Q: What does DFT (PBE) give for a (11-20) slab of BP (space group #166) (slab thickness = 4.8 Å)?
A: The E_surf is 1.98 J m⁻².

Task: estimate the PBE+D3(BJ) result for V_{N}[0] (site 5 of 8) in ordered Ge1.5Si1.5N4 (space group #6) (pure-element reservoirs, 28-atom supercell) (remark: doubtful: it includes the strain energy of another functional's geometry).
Answer: energy of formation 5.35 eV

Q: What does DFT (PBEsol) give for HfGeO4 (space group Fmmm) (remark: doubtful)?
A: The hole conductivity effective mass (directional harmonic mean) is 2.165 m₀.

Task: estimate the PBE+D3(BJ) result for Re3MoS5Se3 (space group Pm).
Answer: electronic DOS in a window of about ±0.4 eV centered on the Fermi energy 0.364 states/eV per atom